Calculated properties

1. InGa6P7 (space group #160), lead substituting for gallium (site 1 of 6), 1 in 18: r2SCAN meta-GGA (remark: doubtful) total spin magnetic moment of the cell 0.333 μ_B, max. atomic spin moment m_s 0.045 μ_B
2. Ca2Mg10AlGa3 (space group #5): DFT-LDA (remark: doubtful: it includes the strain energy of another functional's geometry) E_f -0.16 eV per atom
3. orthorhombic La2CoO4, nitrogen substituting for oxygen (6-fold site), 1 in 16: HSE06 hybrid DFT D(E) averaged from about 0.4 eV below to about 0.4 eV above E_F 0.000 states/eV per atom, max. atomic spin moment m_s 2.593 μ_B
4. NbSn2S6 (space group R-3), sheet, 1 layer: r2SCAN+D3(BJ) average nearest-neighbor distance 2.508 Å, separation of the outermost nuclei along the surface normal 2.859 Å, lattice constant a 6.340 Å